## monoclinic Ba2Sb2O5 (P2_1/c)
PBEsol results
mean atomic volume: 17 Å3/atom

## rhombohedral PdNiO2 (R-3m), (0001) plane strained biaxially by -0.5%
PBEsol results
DOS within ~0.2 eV of E_F: 0.604 states/eV per atom
mean carrier speed at the Fermi energy: 3.135 10⁵ m/s
strain energy per atom: 0.494 meV per atom
average in-plane normal stress (+ tensile, − compressive): -1.605 GPa

## InSb2O4Br (P4/mmm)
r2SCAN+D4 results
mean atomic volume: 16 Å3/atom

## CaMgS2 (R-3m)
r2SCAN results
cell length a: 3.854 Å
c-axis length: 18.88 Å
ρ_calc: 2.635 g/cm³
average distance from each atom to its closest neighbor: 2.688 Å
shortest Mg nearest-neighbor distance: 2.649 Å